At the r²SCAN level, Sr3Pd4Al2 in C2/m shows an elastic stiffness constant C11 of 81.0 GPa, an elastic stiffness constant C12 of 41.5 GPa, an elastic stiffness constant C13 of 40.2 GPa, an elastic stiffness constant C22 of 114 GPa, an elastic stiffness constant C23 of 47.5 GPa and an elastic stiffness constant C33 of 91.9 GPa.
According to r²SCAN, Th2RuPt3Si4 in P-4m2 has a R(450 nm) of 46 %, a R(550 nm) of 49 %, a R(633 nm) of 49 % and a R(650 nm) of 49 %.
According to r²SCAN, Rh2CdIn in Fm-3m has a computed energy gap of 0.00 eV.
According to r²SCAN, BaLaIr4Ge4 in P4/mmm has a volume per atom of 19.9 Å³/atom.
At the r2SCAN with spin–orbit coupling level, Ag5AuF6 in C2/m shows a spin-orbit-induced spin splitting in the valence band of 0.00 meV, a linear-in-k valence-band spin-splitting parameter of 0.00 eV Å, a conduction-electron spin splitting of 0.00 meV and a linear spin-splitting coefficient of the conduction band of 0.00 eV Å.
According to r²SCAN, VPdPt in Imm2 (remark: With all its spins parallel, the crystal lies 73 meV per spin above this order in r2SCAN, which is far less than in the model. So its spins don't follow the model, and none of these values can be relied on) has a θ_CW of -639 K.
At the r²SCAN level, AgRuCl6 in R-3 shows an electron mass m* in the basal (ab) plane of 1.9 m₀ and a m_e* along c of 1.9 m₀.
According to r²SCAN, Ti3Rh2Cu in Cmmm has a R(450 nm) of 42 %, a R(550 nm) of 40 %, a R(633 nm) of 46 % and a R(650 nm) of 49 %.
According to r2SCAN+U+rVV10, WSCl4 in P-1 has an electron effective mass of 5.60 m₀.
At the r²SCAN level, TbNi4As2 in P4_2/mnm shows a shear modulus of 69.9 GPa, an E-modulus of 183 GPa, a Poisson coefficient of 0.31, a D_calc of 9.28 g cm⁻³, an incompressibility K of 160 GPa and an A_U of 0.21.
At the r2SCAN+U shifted to the HSE06 gap level, vanadium oxydifluoride (VOF2) in Cc shows a n at 589 nm along the indicatrix axis 4° from the crystallographic c axis of 1.63, a real part of the refractive index for E ∥ b at 589 nm of 1.64 and a refractive index at 589 nm for light polarized almost perpendicular to the bc plane of 2.13.
According to r²SCAN, Sc2ZrGa3 in Cmmm has a width of the hyperbolic region of 0.00 eV and a mean imaginary part of the interband dielectric function from 800 to 2500 nm of 31.
At the r²SCAN level, In5Sb in P-62m shows an ε_1 at 633 nm of -42 and an imaginary part of the dielectric constant at a wavelength of 633 nm of 21.
According to HSE, Sc2(SeO3)2(SeO4) in P2_1/c has a computed E_g (direct) of 5.72 eV and a computed band gap including spin-orbit coupling of 5.67 eV.
At the r2SCAN+rVV10 shifted to the HSE06 gap level, NaTlWS4 in P2_1/m shows a long-wavelength refractive index of 2.46, a high-frequency dielectric constant of 6.06, a real refractive index (589 nm) of 2.70, a birefringence in the long-wavelength limit of 0.092, a birefringence value (Δn) at λ = 589 nm of 0.135 and a photon energy at which the direct absorption coefficient reaches 1 μm⁻¹ of 2.90 eV.
According to r²SCAN, Cu2MgGaS4 in I-42m has a (ρλ)_max (worst transport axis) of 38.7 ×10⁻¹⁶ Ω m² and a charge-current spin polarization P_j of -42 %.